Calculated properties

Q: What does harmonic transition-state theory on r2SCAN+rVV10//rev-vdW-DF2 give for Ta(HBr)NBr3* decomposition to TaNBr3* and HBr* over the N-terminated (10-11) facet of epsilon-TaN (remark: the same calculation in rev-vdW-DF2 missed its lab check on barriers; the saddle has no imaginary mode on a rigid slab)?
A: The log10 k_f(200 °C) in s⁻¹ is 5.8, the log10 k_f(300 °C) in s⁻¹ is 7.0, the log10 k_f(400 °C) in s⁻¹ is 7.9 and the log10 k_b (s⁻¹ per site, unit coverages) at 300 °C is -1.6.

Task: estimate the harmonic transition-state theory on r2SCAN+rVV10//rev-vdW-DF2 result for Si3H8* → SiH3SiH2* + SiH3* on the Si-terminated C49-TiSi2(021) surface (a < c < b) (remark: the same calculation in rev-vdW-DF2 missed its lab check on barriers; an adsorbate has partly split; further bonds break past the saddle).
Answer: log10 k_f(200 °C) in s⁻¹ 11.1, log10 k_f(300 °C) in s⁻¹ 11.4 and log10 k_f(400 °C) in s⁻¹ 11.6

Q: What does harmonic transition-state theory on rev-vdW-DF2 give for the reaction CHOH* → HCO* + H* on Ru/Si-terminated CsCl-type RuSi(110) (remark: this method missed its lab check on barriers)?
A: The log10 k_f(200 °C) in s⁻¹ is 8.9, the log10 k_f(300 °C) in s⁻¹ is 9.6, the log10 k_f(400 °C) in s⁻¹ is 10.1 and the log10 k_b (s⁻¹ per site, unit coverages) at 300 °C is 7.0.

Q: What does harmonic transition-state theory on RPBE//rev-vdW-DF2 give for the reaction Ru(EtCp)(dmpd)* → Ru(dmpd)* + (EtCp)* on Ru(0001) (dmpd: 2,4-dimethylpentadienyl) (remark: an adsorbed state has a lower form, perhaps behind a barrier; a lower path, on which other bonds change too, may exist; DFT didn't follow the whole path; the saddle is mainly another motion than the bond's breaking; the reactant is unbound in this method, so this means little)?
A: The log10 k_f(200 °C) in s⁻¹ is 0.5, the log10 k_f(300 °C) in s⁻¹ is 2.5 and the log10 k_f(400 °C) in s⁻¹ is 4.0.

Task: estimate the harmonic transition-state theory on RPBE//rev-vdW-DF2 result for the reaction Ni(CH2CHCH2)(Cp)* → Ni(Cp)* + CH2CHCH2* on Ni(111) (remark: the path may rise further; only an estimate, as no saddle converged; the reactant is unbound in this method, so this means little).
Answer: log10 k_f(200 °C) in s⁻¹ 6.7, log10 k_f(300 °C) in s⁻¹ 7.6 and log10 k_f(400 °C) in s⁻¹ 8.3

Task: estimate the harmonic transition-state theory on RPBE//rev-vdW-DF2 result for acac(ads) + CH3OH(ads) → Hacac(ads) + CH3O(ads) on Mo(110) (Hacac: acetylacetone (enol), acac: acetylacetonate) (remark: a lower minimum lies just before the saddle).
Answer: log10 of the forward rate coefficient in s⁻¹ per surface site at 200 °C, for unit coverages of the reactants 7.7, log10 of the forward rate coefficient in s⁻¹ per surface site at 300 °C, for unit coverages of the reactants 8.3 and log10 of the forward rate coefficient in s⁻¹ per surface site at 400 °C, for unit coverages of the reactants 8.8

Task: estimate the harmonic transition-state theory on r2SCAN+rVV10//rev-vdW-DF2 result for SiF3I_ad → SiF3_ad + I_ad on RhSi(011) (MnP-type, Si-terminated, axes b < a < c) (remark: the same calculation in rev-vdW-DF2 missed its lab check on barriers).
Answer: log10 k_f(200 °C) in s⁻¹ 7.5, log10 k_f(300 °C) in s⁻¹ 8.4, log10 k_f(400 °C) in s⁻¹ 9.0, log10 k_b (s⁻¹ per site, unit coverages) at 300 °C -4.2 and log10 of the reactive sticking coefficient at 300 °C -3.7

Q: What does harmonic transition-state theory on optB88-vdW//rev-vdW-DF2 give for CHC(CF)O(ads) → CHC(C)O(ads) + F(ads) on the Cu(111) surface (remark: the same calculation in rev-vdW-DF2 missed its lab check on barriers)?
A: The log10 k_f(200 °C) in s⁻¹ is 4.3, the log10 k_f(300 °C) in s⁻¹ is 5.9, the log10 k_f(400 °C) in s⁻¹ is 7.0 and the log10 k_b (s⁻¹ per site, unit coverages) at 300 °C is 5.7.

Q: What does harmonic transition-state theory on rev-vdW-DF2 give for the dissociation of adsorbed SiCl3F into adsorbed SiCl2F and Cl on the Co/Si-terminated CoSi(100) surface (remark: this method missed its lab check on barriers; DFT didn't follow the whole path)?
A: The log10 k_f(200 °C) in s⁻¹ is 8.9, the log10 k_f(300 °C) in s⁻¹ is 9.5, the log10 k_f(400 °C) in s⁻¹ is 9.9, the log10 k_b (s⁻¹ per site, unit coverages) at 300 °C is -0.7 and the log10 of the reactive sticking coefficient at 300 °C is -2.1.

Task: estimate the harmonic transition-state theory on r2SCAN+rVV10//rev-vdW-DF2 result for O loss from CO2* to give CO* and O* on the Si-terminated (112) facet of tetragonal-phase MoSi2 already covered by 7.3 O adatoms per nm² (1.24 nm² cell) (remark: the same calculation in rev-vdW-DF2 missed its lab check on clean surfaces' barriers; the surface itself rearranges; the layer rearranges into a lower form than its reference; the layer has a lower arrangement that the search missed; counts from the reactant's rearranged layer; the top may be too high, as its layer is in a higher form than the reactant's; may include a further rebuilding of the surface; only an estimate, as no saddle converged).
Answer: log10 k_f(200 °C) in s⁻¹ 1.4, log10 k_f(300 °C) in s⁻¹ 3.4, log10 k_f(400 °C) in s⁻¹ 4.8 and log10 k_b (s⁻¹ per site, unit coverages) at 300 °C -6.1

Q: What does harmonic transition-state theory on optB88-vdW//rev-vdW-DF2 give for Ir(CH2CHCH)* dissociation to Ir* + CH2CHCH* over Al/Ir-terminated IrAl(110) (remark: the same calculation in rev-vdW-DF2 missed its lab check on barriers)?
A: The log10 k_f(200 °C) in s⁻¹ is 0.3, the log10 k_f(300 °C) in s⁻¹ is 2.6, the log10 k_f(400 °C) in s⁻¹ is 4.2 and the log10 k_b (s⁻¹ per site, unit coverages) at 300 °C is 9.5.

Task: estimate the harmonic transition-state theory on RPBE//rev-vdW-DF2 result for the reaction C2H4* → 2 CH2* on Al-terminated θ-CuAl2(001) (remark: the surface itself rearranges).
Answer: log10 k_f(200 °C) in s⁻¹ -5.4, log10 k_f(300 °C) in s⁻¹ -2.1, log10 k_f(400 °C) in s⁻¹ 0.2, log10 k_b (s⁻¹ per site, unit coverages) at 300 °C -8.1 and log10 of the reactive sticking coefficient at 300 °C -13.1

Task: estimate the harmonic transition-state theory on RPBE//rev-vdW-DF2 result for dissociation of adsorbed CH3C(CH2)(CH3)N into CH3C(CH2)CH3* and N* on Si-terminated TaSi2(10-12) (remark: the surface itself rearranges; the barrier may be far too high, as the path may not begin at the reactant's lowest pose).
Answer: log10 k_f(200 °C) in s⁻¹ 7.3, log10 k_f(300 °C) in s⁻¹ 8.5, log10 k_f(400 °C) in s⁻¹ 9.3 and log10 k_b (s⁻¹ per site, unit coverages) at 300 °C 9.5

Task: estimate the harmonic transition-state theory on RPBE//rev-vdW-DF2 result for the Al–I scission reaction Al(C5H7O2)I2* → Al(C5H7O2)I* + I* (C5H7O2 = acac) on Al/Ni-terminated NiAl(110) (acac: acetylacetonate) (remark: the reactant is unbound in this method, so this means little).
Answer: log10 k_f(200 °C) in s⁻¹ 10.3, log10 k_f(300 °C) in s⁻¹ 10.7 and log10 k_f(400 °C) in s⁻¹ 11.0

Q: What does harmonic transition-state theory on rev-vdW-DF2 give for BH2Cl(ads) → BHCl(ads) + H(ads) on the Rh(111) surface (remark: this method missed its lab check on barriers; no saddle was found on the path; further bonds break past the saddle)?
A: The log10 k_f(200 °C) in s⁻¹ is 10.7, the log10 k_f(300 °C) in s⁻¹ is 11.2, the log10 k_f(400 °C) in s⁻¹ is 11.6 and the log10 of the reactive sticking coefficient at 300 °C is 0.0.

Task: estimate the harmonic transition-state theory on rev-vdW-DF2 result for the reaction SiFCH3* → CH3* + SiF* on Si-terminated tetragonal WSi2(112) (remark: this method missed its lab check on barriers).
Answer: log10 k_f(200 °C) in s⁻¹ 0.0, log10 k_f(300 °C) in s⁻¹ 2.2 and log10 k_f(400 °C) in s⁻¹ 3.7

Q: What does harmonic transition-state theory on r2SCAN+rVV10//rev-vdW-DF2 give for the reaction CHCHCHCCHO* + O* → CCHCHCCHO* + OH* on Ir(111) (remark: the same calculation in rev-vdW-DF2 missed its lab check on barriers)?
A: The log10 of the forward rate coefficient in s⁻¹ per surface site at 200 °C, for unit coverages of the reactants is -1.9, the log10 of the forward rate coefficient in s⁻¹ per surface site at 300 °C, for unit coverages of the reactants is 0.8, the log10 of the forward rate coefficient in s⁻¹ per surface site at 400 °C, for unit coverages of the reactants is 2.7 and the log10 k_b (s⁻¹ per site, unit coverages) at 300 °C is 2.1.

Q: What does harmonic transition-state theory on RPBE//rev-vdW-DF2 give for the reaction AlH(CH3)Cl* → AlH(CH3)* + Cl* on Al-terminated Al3Ti(110)?
A: The log10 k_f(200 °C) in s⁻¹ is 10.7, the log10 k_f(300 °C) in s⁻¹ is 11.1, the log10 k_f(400 °C) in s⁻¹ is 11.4, the log10 k_b (s⁻¹ per site, unit coverages) at 300 °C is 12.0 and the log10 of the reactive sticking coefficient at 300 °C is 0.0.

Task: estimate the harmonic transition-state theory on RPBE//rev-vdW-DF2 result for the reaction SiCl3CH2CHCH2* → CH2CHCH2* + SiCl3* on Si-terminated IrSi(011) (axes b < a < c).
Answer: log10 k_f(200 °C) in s⁻¹ -3.0, log10 k_f(300 °C) in s⁻¹ 0.0, log10 k_f(400 °C) in s⁻¹ 2.1, log10 k_b (s⁻¹ per site, unit coverages) at 300 °C -7.2 and log10 of the reactive sticking coefficient at 300 °C -18.9

Q: What does harmonic transition-state theory on rev-vdW-DF2 give for the reaction AlCl3* + RhCl3* → AlCl4* + RhCl2* on Al/Rh-terminated RhAl(110) (remark: this method missed its lab check on barriers; close to its periodic image, so may depend on the cell's size; an earlier saddle may be higher; further bonds break past the saddle)?
A: The log10 of the forward rate coefficient in s⁻¹ per surface site at 200 °C, for unit coverages of the reactants is 11.9, the log10 of the forward rate coefficient in s⁻¹ per surface site at 300 °C, for unit coverages of the reactants is 11.9, the log10 of the forward rate coefficient in s⁻¹ per surface site at 400 °C, for unit coverages of the reactants is 11.9 and the log10 k_b (s⁻¹ per site, unit coverages) at 300 °C is 8.0.

Q: What does harmonic transition-state theory on r2SCAN+rVV10//rev-vdW-DF2 give for the splitting of adsorbed CH3CH2CH2CH into adsorbed CH3CH2CH2C and one hydrogen adatom on the silicon-terminated (210) face of HfSi (axis lengths b < c < a) (remark: the same calculation in rev-vdW-DF2 missed its lab check on barriers)?
A: The log10 k_f(200 °C) in s⁻¹ is 1.9, the log10 k_f(300 °C) in s⁻¹ is 3.9, the log10 k_f(400 °C) in s⁻¹ is 5.3 and the log10 k_b (s⁻¹ per site, unit coverages) at 300 °C is 6.5.

Q: What does harmonic transition-state theory on optB88-vdW//rev-vdW-DF2 give for the reaction Ti(N(CH3)2)Cl2* → Ti(N(CH3)2)Cl* + Cl* on N/Ti-terminated TiN(100) (remark: the same calculation in rev-vdW-DF2 missed its lab check on barriers)?
A: The log10 k_f(200 °C) in s⁻¹ is 2.7, the log10 k_f(300 °C) in s⁻¹ is 4.4, the log10 k_f(400 °C) in s⁻¹ is 5.7 and the log10 k_b (s⁻¹ per site, unit coverages) at 300 °C is 9.8.

Task: estimate the harmonic transition-state theory on optB88-vdW//rev-vdW-DF2 result for the reaction cyclo[CCCHCHCH]* → CCHCHCHC* on Al-terminated γ-TiAl(110) (remark: the same calculation in rev-vdW-DF2 missed its lab check on barriers).
Answer: log10 k_f(200 °C) in s⁻¹ 11.0, log10 k_f(300 °C) in s⁻¹ 11.3, log10 k_f(400 °C) in s⁻¹ 11.6 and lg(k_rev/s⁻¹) at 300 °C 6.2

Q: What does harmonic transition-state theory on rev-vdW-DF2 give for the dissociation of Mo(NH)Cl2* into MoCl2* and NH* on Mo/N-terminated β-Mo2N(001) (remark: this method missed its lab check on barriers)?
A: The log10 k_f(200 °C) in s⁻¹ is 1.4, the log10 k_f(300 °C) in s⁻¹ is 3.3, the log10 k_f(400 °C) in s⁻¹ is 4.7 and the log10 k_b (s⁻¹ per site, unit coverages) at 300 °C is 2.5.

Task: estimate the harmonic transition-state theory on optB88-vdW//rev-vdW-DF2 result for scission of NiF2* into NiF* and F* on the (100) face of the δ phase of Ni2Si terminated by Ni (axes b < a < c) (remark: the same calculation in rev-vdW-DF2 missed its lab check on barriers; a pose with a barely broken bond is lower; no saddle, as the path falls straight to the products).
Answer: log10 k_f(200 °C) in s⁻¹ 12.6, log10 k_f(300 °C) in s⁻¹ 12.6 and log10 k_f(400 °C) in s⁻¹ 12.6

Task: estimate the harmonic transition-state theory on rev-vdW-DF2 result for CNH* → NH* + C* on Hf/N-terminated HfN(100) (remark: this method missed its lab check on barriers; the program warned about an electronic state; the barrier may be too low, as DFT didn't follow the whole path).
Answer: log10 k_f(200 °C) in s⁻¹ -1.3, log10 k_f(300 °C) in s⁻¹ 1.2, log10 k_f(400 °C) in s⁻¹ 2.9 and log10 k_b (s⁻¹ per site, unit coverages) at 300 °C 6.1

Q: What does harmonic transition-state theory on optB88-vdW//rev-vdW-DF2 give for the reaction SiHF3* → SiHF2* + F* on W(110) (remark: the same calculation in rev-vdW-DF2 missed its lab check on barriers; it probably has a faster way to split; the saddle is mainly another motion than the bond's breaking)?
A: The log10 k_f(200 °C) in s⁻¹ is 8.4, the log10 k_f(300 °C) in s⁻¹ is 8.9, the log10 k_f(400 °C) in s⁻¹ is 9.3, the log10 k_b (s⁻¹ per site, unit coverages) at 300 °C is 0.4 and the log10 of the reactive sticking coefficient at 300 °C is -4.0.

Task: estimate the harmonic transition-state theory on r2SCAN+rVV10//rev-vdW-DF2 result for dissociation of adsorbed AlCl2I into AlClI* and Cl* on Al-terminated Al3Ta(110) (remark: the same calculation in rev-vdW-DF2 missed its lab check on barriers).
Answer: log10 k_f(200 °C) in s⁻¹ 7.2, log10 k_f(300 °C) in s⁻¹ 8.2, log10 k_f(400 °C) in s⁻¹ 8.9, log10 k_b (s⁻¹ per site, unit coverages) at 300 °C 12.0 and log10 of the reactive sticking coefficient at 300 °C 0.0

Q: What does harmonic transition-state theory on optB88-vdW//rev-vdW-DF2 give for the surface reaction SiHF2* → SiHF* + F* on the Si-terminated PtSi(011) surface (axes b < a < c) (remark: the same calculation in rev-vdW-DF2 missed its lab check on barriers)?
A: The log10 k_f(200 °C) in s⁻¹ is 5.8, the log10 k_f(300 °C) in s⁻¹ is 6.9, the log10 k_f(400 °C) in s⁻¹ is 7.7 and the log10 k_b (s⁻¹ per site, unit coverages) at 300 °C is 6.0.